First-principles data

A defect pair of a silicon atom occupying an aluminum lattice site and a missing oxygen atom in theta-Al2O3 (most stable configuration of each charge state) was studied in DD-r2SCAN (remark: the supercell may bias an open shell's anisotropy; not checked against measurements), where its P_min (q = 0), lowest principal value of the elastic dipole tensor P_ij (P > 0 for expansion) equals -11.4 eV, its median of the three elastic dipole tensor eigenvalues for the defect with charge 0 (positive when the crystal tends to expand) equals -3.5 eV and its maximum eigenvalue of the elastic dipole tensor P_ij for q = 0 (positive = expansive) equals 2.2 eV.

A defect pair of a fluorine atom occupying a carbon lattice site and a missing silicon atom in 4H-SiC (most stable configuration of each charge state) was studied in DFT-r2SCAN (remark: not checked against measurements), where its lowest eigenvalue of the elastic dipole tensor in charge state -1, with the Fermi level at the VBM (positive for lattice expansion) equals 3.8 eV, its middle principal elastic dipole moment at charge -1, Fermi level at VBM (sign convention: positive expands the crystal) equals 4.1 eV and its largest principal value of the elastic dipole tensor in charge state -1 with the Fermi level at the VBM (positive for lattice expansion) equals 10.4 eV.

A defect pair of a phosphorus atom occupying a silicon lattice site and interstitial hydrogen in beta-Si3N4 (space group #176) (most stable configuration of each charge state) was studied in DFT-r2SCAN (remark: the pair may not be bound; not checked against measurements), where its lowest eigenvalue of the elastic dipole tensor in charge state +2, with the Fermi level at the VBM (positive for lattice expansion) equals -3.7 eV, its middle principal elastic dipole moment at charge +2, Fermi level at VBM (sign convention: positive expands the crystal) equals -0.4 eV and its largest principal value of the elastic dipole tensor in charge state +2 with the Fermi level at the VBM (positive for lattice expansion) equals 1.3 eV.

A defect pair of a nitrogen atom occupying an oxygen lattice site and a missing oxygen atom in B4 ZnO (most stable configuration of each charge state) was studied in DFT-r2SCAN (remark: not checked against measurements), where its lowest eigenvalue of the elastic dipole tensor in charge state +2, with the Fermi level at the VBM (positive for lattice expansion) equals 11.8 eV, its middle principal elastic dipole moment at charge +2, Fermi level at VBM (sign convention: positive expands the crystal) equals 12.3 eV and its largest principal value of the elastic dipole tensor in charge state +2 with the Fermi level at the VBM (positive for lattice expansion) equals 15.9 eV.